MgPt (space group P4/mmm), no spin by r2SCAN -> shear modulus μ 67 GPa, elastic modulus (E) 172 GPa
KAuSe2 (space group P4/mbm) by r2SCAN -> shear modulus μ 12 GPa, elastic modulus (E) 31 GPa
fluorite-type AuGa2 by PBE -> shear modulus μ 17 GPa, elastic modulus (E) 47 GPa
Ag2ZnGeTe4 (space group I-4) by r²SCAN+rVV10 -> shear modulus μ 16 GPa, elastic modulus (E) 44 GPa
antiperovskite Cr3GaN (space group Pm-3m), no spin by r2SCAN -> shear modulus μ 127 GPa, elastic modulus (E) 327 GPa
CaCu(CO3)2 (space group P21/c) by r2SCAN -> shear modulus μ 39 GPa, elastic modulus (E) 102 GPa
CaPtZn4Si2 (space group P4/mmm) by r2SCAN -> shear modulus μ 31 GPa, elastic modulus (E) 83 GPa
YCu2GeSi (space group I4mm) by r2SCAN -> shear modulus μ 71 GPa, elastic modulus (E) 178 GPa